diamond cubic Si (Fd-3m), substitutional thallium, charge 0, spin 1/2, about C3v symmetry, nucleus: Si with 4 Si at 2.35 to 2.36 Å, 5.82 Å from the atom with the most spin, mean of 3 alike by HSE06 (remark: probably depends on the cell's size; the isotropic part lacks core polarization) -> ²⁹Si Fermi contact term -2.78 MHz, axial spin-dipolar term b of the ²⁹Si A-tensor (A∥ = a_iso + 2b) -1.76 MHz
rhombohedral Ga1 In1 O4 Zn1 (R3m), hafnium atom occupying a zinc lattice site by r2SCAN with HSE06 band edges (remark: a further charge may be stable) -> maximum stable charge state 2 e, minimum stable charge state 0.00 e